Calculated properties

Compound  Symmetry  Case  Functional  Remark  Result
Ba3Fe2TiO9  P6_3mc  -  r2SCAN+U and HSE06  -  highest electromechanical coupling k² in the thickness-shear mode 0.7 %; maximum e_31,f of a clamped film 0.44 C/m2; highest piezoelectric harvester figure of merit 0.7 GPa
C  R-3m  hole-type charge carriers  r2SCAN + SOC  The undoped crystal's own electrons and holes change the coefficient by 10 μV/K or more up to 10²⁰ per cm³ at 300 K, up to 10²⁰ at 600 K and up to 10²⁰ at 900 K, and the second set's often at heavier doping and lower temperature too. Those values, of which some even have their sign reversed, hang on the overlap, and on giving electrons and holes the same relaxation time. r2SCAN can close a real gap. HSE06 gives these bands no gap  peak τ-scaled power factor σS²/τ at 300 K 8.7 ×10¹⁰ W/(m K² s); peak τ-scaled power factor σS²/τ at 600 K 14 ×10¹⁰ W/(m K² s); peak τ-scaled power factor σS²/τ at 900 K 26 ×10¹⁰ W/(m K² s)
La2CuSbS5  Ima2  -  DFT-r2SCAN  without LO-TO splitting  highest Γ-point phonon frequency 348 cm⁻¹
NiSn(PO4)2  P2_1/m  -  r2SCAN+U  -  E_form -2.15 eV atom⁻¹
LiNdP4O12  C2/c  -  DFT-r2SCAN  -  average on-site force constant of Li 70 N/m; average on-site force constant of Nd 215 N/m; average on-site force constant of P 1040 N/m; average on-site force constant of O 391 N/m
LuCu2O4  C2/c  -  DFT-r2SCAN  -  vibrational Helmholtz free energy at 50 K 65 meV/atom; vibrational Helmholtz free energy at 100 K 63 meV/atom; vibrational Helmholtz free energy at 200 K 55 meV/atom; vibrational Helmholtz free energy at 298 K 38 meV/atom; vibrational Helmholtz free energy at 600 K -48 meV/atom; vibrational Helmholtz free energy at 1000 K -218 meV/atom
Zn8Se7S  F-43m  electrons  r2SCAN + SOC  -  thermoelectric power (TEP) at 300 K with doping of 1e+18 per cubic centimetre -242 μV K⁻¹; thermoelectric power (TEP) at 300 K with doping of 1e+19 per cubic centimetre -87 μV K⁻¹; thermoelectric power (TEP) at 300 K with doping of 1e+20 per cubic centimetre -23 μV K⁻¹
ordered Ga0.75Al0.25N  Pm  -  DFT-r2SCAN  signs depend on the cell's orientation  piezoelectric tensor component e31 0.00 C/m2; piezoelectric tensor component e32 0.02 C/m2; piezoelectric tensor component e33 -0.03 C/m2; piezoelectric tensor component e35 -0.30 C/m2
Mg2B24C  P-4n2  -  DFT-r2SCAN  -  specific heat c at T = 300 K 0.980 J/g·K
ScIn2CrO6  R3  absolute temperature 300 K  r2SCAN+U  -  κ_lat 12 W m-1 K-1; κ_L (isotopically pure) 12 W m-1 K-1; lattice thermal conductivity at a grain size of 100 nm 6.0 W m-1 K-1; thermal diffusivity due to phonons 4.4 mm²/s; constant-volume heat capacity 2.75 MJ/(m³ K); specific-heat-weighted anharmonic phonon linewidth in percent of frequency 1.5
RbNbB2O6  Pmn2_1  -  DFT-r2SCAN  has imaginary modes  largest imaginary phonon frequency -42 cm⁻¹; maximum phonon frequency 1529 cm⁻¹; highest Γ-point LO phonon wavenumber 1529 cm⁻¹
chalcopyrite In0.5Al0.5As  I-42d  electron carriers  r2SCAN + SOC  -  thermoelectric power (TEP) at 300 K with doping of 1e+18 per cubic centimetre -191 μV K⁻¹; thermoelectric power (TEP) at 300 K with doping of 1e+19 per cubic centimetre -61 μV K⁻¹; thermoelectric power (TEP) at 300 K with doping of 1e+20 per cubic centimetre -56 μV K⁻¹